Computed values

Compound & Space group & System & Method & Remark & Result \\
\hline
diamond-cubic Ge & - & complex formed by P at a substitutional site and Sb at a substitutional site, most stable configuration of each charge state & DFT (r2SCAN) & - & V$_{rel}$ (q = 0) 9.7 Å3; formation energy sensitivity to equibiaxial tensile strain in the (001) plane for the defect with charge 0, ∂E$_{form}$/∂ε -57 meV/%; rate of change of the formation energy with uniaxial-stress tensile strain along [110], q = 0, lowest value over orientations -57 meV/%; dE_f/dε for uniaxial stress ∥ [110] (ε > 0 in tension, q = 0, max. over orientations) 1 meV/% \\
the reaction Al(CH3CH(CH2)CH3)(acac)* → Al(acac)* + CH3CH(CH2)CH3* on Al-terminated Ni2Al3(10-11) & - & acac: acetylacetonate & harmonic transition-state theory on RPBE//rev-vdW-DF2 & - & log10(k$_{f}$/s⁻¹) at 200 °C 0.2; log10(k$_{f}$/s⁻¹) at 300 °C 2.5; log10(k$_{f}$/s⁻¹) at 400 °C 4.1; log10 of the site-normalized backward rate constant in s⁻¹ at unit coverages, 300 °C 3.5 \\
Os & P6$_{3}$/mmc & bound vacancy–nitrogen pair & PBEsol on rescaled r²SCAN geometries & not checked against measurements & base-10 logarithm of the number of vacancies per host atom needed to bind half of the nitrogen atoms at 100 °C -31.9; base-10 logarithm of the number of vacancies per host atom needed to bind half of the nitrogen atoms at 400 °C -17.9; base-10 logarithm of the number of vacancies per host atom needed to bind half of the nitrogen atoms at 800 °C -11.4 \\
hydrogen interstitial in low-density a-InGaZnO$_{4}$ with a density of 4.75 g cm⁻³ & - & independent structural model 3 with 168 atoms & HISS + transition-state theory with r²SCAN prefactors & a learned potential made the glass; the activation energy is too high, to judge by measurements & log₁₀(D / cm² s⁻¹) at 100 °C for E$_{F}$ = E$_{CBM}$, including trapping at q = -1 -24.8; log₁₀(D / cm² s⁻¹) at 200 °C for E$_{F}$ = E$_{CBM}$, including trapping at q = -1 -19.9; log₁₀(D / cm² s⁻¹) at 300 °C for E$_{F}$ = E$_{CBM}$, including trapping at q = -1 -16.7; log₁₀(D / cm² s⁻¹) at 400 °C for E$_{F}$ = E$_{CBM}$, including trapping at q = -1 -14.5 \\